{"compound": "diamond cubic Si", "space_group": "Fd-3m", "system": "C on Si's site next to interstitial H, charge 0, spin 1/2, about C3v symmetry, nucleus: C with 1 H at 1.12 Å and 3 Si at 1.97 Å, part of the defect, 3.26 Å from the atom with the most spin", "method": "r2SCAN on HSE06 geometries", "Voronoi spin population of the atom [electrons]": 0.065}